| crystal | system | theory | remark | result |
|---|---|---|---|---|
| bare C54-TiSi2(001) | Br atom (bonded to Ti, and to Ti of the surface; Br-Ti 2.87 Å, Br-surface Ti 2.71 Å; one of 2 alike) of intact adsorbed TiBr4, coverage 0.64 per nm² | PBEsol ΔSCF on r2SCAN+rVV10 geometries | not checked against measurements; the thin slab distorts; the surface is metastable, as it has a lower form; partly dissociated, with a bond stretched by over 18% | BE(Br 3d5/2) + Φ(adsorbate-free surface) − BE(Br 3d5/2, Br bonded to Ti in TiBr4 gas) -3.17 eV |
| baddeleyite-type HfO2 | pair made of an O monovacancy and Sr at the Hf position, charge +1, spin 1/2, on the O site with 3 Hf at a mean 2.08 Å, about C1 symmetry, nucleus: Hf with 7 O at 2.05 to 2.19 Å, 2.06 Å from the atom with the most spin | HSE | this charge is never the stable one | Voronoi spin population of the atom -0.023 electrons; s-orbital spin population in the atom's PAW sphere -0.001 electrons; p contribution to the site's PAW-sphere spin magnetisation -0.001 electrons; atomic d spin population ρd (PAW sphere) -0.024 electrons |
| amorphous InGaZnO4 surface with 6.9 OH groups per nm² | band of the bend of OH bonded to Ga and In (the higher in wavenumber of 2 such; one mode per cell) at the reacting site after the step O-H* + O-MoO2Cl* → (O)2MoO2* + HCl (earlier: MoO2Cl2 binds at O-H and loses Cl as HCl), lateral cell size 1.2 nm² | GGA-PBEsol | such values missed their lab check in r2SCAN+rVV10; one small patch, and a learned potential made the glass; the product may have lower forms | ω_harm 1083 1/cm |
| Mn at the Σ13 (510)[001] symmetric tilt grain boundary in bcc Mo | substituting for Mo, 1.32 solute atoms per nm² | GGA-PBEsol | the functionals differ on the solute's moment | Mn solute magnetic moment 0.94 μB |
| F adatoms on Al/Cu-terminated η2-CuAl(001), axes b < c < a | simulation cell of 1.23 nm² in the surface plane | RPBE//rev-vdW-DF2 | not checked against measurements | E_f per adsorbate at 0.8 nm⁻² (average, referenced to F2(g)) -4.42 eV; E_f per adsorbate at 2.4 nm⁻² (average, referenced to F2(g)) -4.34 eV; E_f per adsorbate at 4.1 nm⁻² (average, referenced to F2(g)) -4.26 eV |
| non-crystalline In–Ga–Zn oxide with [In]:[Ga]:[Zn] = 4:1:1 | In atom (bonded to 6 O; 3.14 Å from the defect) at an O vacancy (charge +2; the missing O was bonded to 2 In and 1 Zn; nearest metals In at 2.3 Å, Zn at 2.4 Å, In at 2.6 Å, Zn at 2.9 Å and In at 3.1 Å) | LAK on r2SCAN geometries | such values missed their lab check, which had only other elements; a learned potential made the glass | ¹¹⁵In nuclear quadrupole coupling constant (C_Q) 130 MHz |
| hydroxylated α-Al2O3(0001) with a bridging OH density of 15.3 nm⁻² | band of the rock of CH3 bonded to N (mixed with the bend of OH bonded to two Al; antisymmetric N-C stretch of CH3 bonded to N; the 2nd highest in wavenumber of 3 such; 2 modes per cell) at the reacting site after the step O-H* + SiMe2(NMe2)2 → O-SiMe2(NMe2)* + HNMe2, lateral cell size 1.4 nm² | rev-vdW-DF2 | not checked against measurements; the product may have lower forms | IR intensity per cell with the field normal to the surface 2.9 km/mol |
| reaction Ru(C6H6)(chd)* → Ru(chd)* + C6H6* on Al-terminated RuAl(100) precovered with 22.3 Ru per nm² | 1.61 nm² cell, chd: 1,3-cyclohexadiene | r2SCAN+rVV10//rev-vdW-DF2 | the same calculation in rev-vdW-DF2 missed its lab check on clean surfaces' barriers; the saddle has no imaginary mode on a rigid slab; the program warned about an electronic state; the search may have missed a lower arrangement of the layer; an earlier saddle may be higher | energy of the activated complex relative to the reactant in the gas phase -6.69 eV |
| reactant complex of the gas-phase protolysis Ru(acac)2(CO)2 + HCl → Ru(acac)Cl(CO)2 + Hacac | singlet; Hacac: acetylacetone (enol), acac: acetylacetonate | PW6B95-D3(BJ)//ωB97X-D3(BJ) | not checked against measurements | ΔH(298 K) relative to separated reactants -30.4 kJ/mol |
| amorphous In-Ga-Zn oxide (In:Ga:Zn = 3:2:1) | O atom (bonded to 3 In and 1 Ga; to 2 In and 1 Ga without the defect; 3.89 Å from the defect) at an O vacancy (charge +2; the missing O was bonded to 1 In and 2 Ga; nearest metals Ga at 1.9 Å, Ga at 2.1 Å, In at 2.1 Å, In at 3.3 Å and Ga at 3.5 Å) | LAK on r2SCAN geometries | such values missed their lab check; a learned potential made the glass; includes a lasting rearrangement of the glass | oxygen-17 quadrupolar coupling C_Q 3.99 MHz |
| a free-standing (101) film of 8 cation layers cut from polar orthorhombic (Pca21) Hf0.5Zr0.5O2 | polar axis c, Hf and Zr in alternate planes, with 3 HCl taken up on each face per 37 Å² cell | r2SCAN+rVV10 | not checked against measurements; includes the effect of the field from its faces' net charge; it may have no barrier to the lower form; only metastable | half the slab's total excess 2D stress along the 5.04 Å lattice vector (tensile positive) -2.66 N/m; excess in-plane normal force per unit width per face perpendicular to the 5.04 Å cell edge (positive in tension) -1.55 N/m; absolute in-plane excess shear stress per surface parallel to the 5.04 Å cell edge 0.97 N/m |
| substitutional Ge on an Ga site with added H near the amorphous HfO2/amorphous InGaZnO4 interface | 2.9 Å into the a-InGaZnO4 from interface 1 | HISS | one site in one model; includes a wider rearrangement of the stack; not checked against measurements | energy released on binding a free H atom, with the defect in charge state +1 both before and after 2.04 eV; binding energy Eb referenced to an isolated H atom, positive for a bound state, for the Fermi level at the conduction band minimum of amorphous InGaZnO4 2.56 eV |
| Ge(100)-(2×1), with one H on each dimer atom | surface Ge atom (bonded to 3 O of the adsorbate; 2.4 Å above the adsorbate-free surface's top heavy atom) beside reacted RuO4 (split into GeHO3Ru (with GeH from the slab, on Ge) and O (on Ge)), coverage 0.78 per nm² | r2SCAN+rVV10 | other products may be lower | length of the shortest germanium–oxygen bond to the adsorbate 1.85 Å; d_max(Ge–O) to the adsorbate 2.04 Å |
| H3PO4 attack on a HfF3-OHf(OH)3 cluster representing HfO2 with Hf–O bond rupture in aqueous medium | plus 3 explicit H2O, etchant conc. 1 M, route beginning with attachment of the incoming group to the metal | LC-ωPBE-D3(BJ)/SMD//B3LYP-D4 | this method missed its lab check; in ωB97M-V/SMD it lies below a neighboring minimum, so is no barrier from that side; includes the metal's uptake of water; the metal may hold too few waters; forms with a further bridge, which can be much lower, were left out | ΔG_TS1 relative to the sum of the isolated reactants (Hf–O bond making, T = 25 °C) -109.4 kJ/mol |
| gas-phase dissociative ionization e⁻ + NbCl5(PMe3) → NbCl5⁺ + PMe3 + 2 e⁻ | - | B2GP-PLYP-D3(BJ)//ωB97X-D3(BJ) | not checked against measurements | thermochemical threshold at 0 K 11.64 eV |
| hydroxylated α-cristobalite SiO2(101) (single silanols, 4.9 OH/nm²) | C atom (in C9H27N3Sn; bonded to 3 H and N; one of 6 alike) of reacted Sn(iPr)(NMe2)3 (turned into C9H27N3Sn (with H2 from the slab, on O)), surface concentration Γ = 0.61 nm⁻² | PBEsol ΔSCF on r2SCAN+rVV10 geometries | not checked against measurements; other products may be lower | core-level C 1s binding-energy shift (relative to C bonded to 3 H and N in gaseous Sn(iPr)(NMe2)3) 0.92 eV |
| CoCl* on Co/Si-terminated CoSi(100) precovered with 15.4 H*/nm² | simulation cell of 1.17 nm² in the surface plane | r2SCAN+rVV10//rev-vdW-DF2 | the same calculation in rev-vdW-DF2 missed its lab check on clean surfaces; the energy of spin polarization is rev-vdW-DF2's; the program warned about an electronic state; the slab's lower magnetic state isn't used | formation energy referenced to solid Co and gas-phase HCl and H2 -0.29 eV; shift in adsorption energy vs. the clean surface (positive if weaker) 0.38 eV |
| the reaction Ru(CO)5* → Ru(CO)4* + CO* on Ru(0001) precovered with 5.0 O per nm² | 1.59 nm² cell | RPBE//rev-vdW-DF2 | the top lies below the separated reactants or products | energy of the activated complex relative to the reactant in the gas phase -1.17 eV; ΔEa,app (covered − clean), with gas-phase reference states 1.07 eV |
| fluorinated wurtzite ZnO(10-10) (F coverage 11.9 nm⁻²) | F atom (in FXe; bonded to Xe) of reacted XeF2 (split into FXe (on O) and F (on Zn)), surface concentration Γ = 0.75 nm⁻² | r2SCAN+rVV10 | the surface is metastable, as it has a lower form; other products may be lower | bond distance R(F–Xe) 1.99 Å; height above the topmost non-hydrogen atom of the adsorbate-free surface 2.4 Å |
| amorphous In-Ga oxide (In:Ga = 1:5) | O atom (bonded to 1 In and 2 Ga; 1.62 Å from the defect) at interstitial H (charge -1; as a hydroxyl; nearest metals Ga at 2.2 Å, Ga at 2.4 Å, In at 2.7 Å, In at 3.0 Å and Ga at 3.2 Å) | r²SCAN | not checked against measurements; a learned potential made the glass; metals trap two of the electrons, and in HSE06 such forms are almost never as stable as charge +1; includes a lasting rearrangement of the glass; without the cell's charged background, about 0.2 eV higher per unit of positive charge; with the core hole its sign may differ | O 1s binding energy shift in the initial-state approximation, relative to the O mean in the pristine film -0.24 eV; initial-state O 1s core-level binding energy shift relative to the same atom in the defect-free structure -0.14 eV |
| amorphous In-Zn-O with In:Zn = 2:1 | O atom (bonded to 3 In and 1 Zn at 1.94 to 2.35 Å) (the lower in coupling of 2 such), defect-free, melt-quenched sample 3 | LAK on r2SCAN geometries | such values missed their lab check; a learned potential made the glass | oxygen-17 quadrupolar coupling C_Q 0.55 MHz |
| sinoite (Si2N2O) | pair made of a H interstitial defect and a N-on-O antisite, minimum-energy configuration at every charge state | DD-r2SCAN | the pair may not be bound; not checked against measurements | charge-state -2 relaxation volume, Fermi level pinned to the valence band edge 11.3 Å³; relaxation volume (charge state -2, electron reservoir at the CBM) -9.0 Å³; change in formation energy per unit tensile biaxial strain in the (001) plane for charge state -2 with the Fermi level at the valence band maximum -246 meV/%; ∂E_form/∂ε for [100] uniaxial loading with free lateral relaxation, tensile strain positive, charge -2, Fermi energy at the VBM -190 meV/% |
| a single C adatom on Ir(110) | - | transition-state theory on RPBE with PBEsol's prefactor | the same calculation in r2SCAN+rVV10 missed its lab check on barriers | hopping rate per path in the easiest direction at 25 °C 0.013 s⁻¹; hopping rate per path in the easiest direction at 100 °C 13 s⁻¹; hopping rate per path in the easiest direction at 250 °C 36000 s⁻¹; hopping rate per path in the easiest direction at 400 °C 2.9e+06 s⁻¹ |
| gas-phase dissociation CoCp(CO)(CNMe) → CoCp(CO) + CNMe | CNMe: methyl isocyanide | r2SCAN-D4//ωB97X-D3(BJ) | not checked against measurements; the double hybrid and the other functionals disagree | energy required to break the bond at T = 0 K 1.89 eV |